1. ClCuLuN (P3m1): DFT (PBE) volume 17.8 A^3/atom
2. MnP-type IrSi (Pnma): r2SCAN meta-GGA DOS within ~0.2 eV of EF 0.382 states/eV per atom
3. cubic BaZrO3 (Pm-3m): DFT (PBEsol) enthalpy of formation -3.40 eV/atom; vs experiment: formation enthalpy = -1769 kJ/mol (cubic, 298 K)
4. Co3NTl (Pm-3m), ferromagnetic: DFT (PBE) volume 11.7 A^3/atom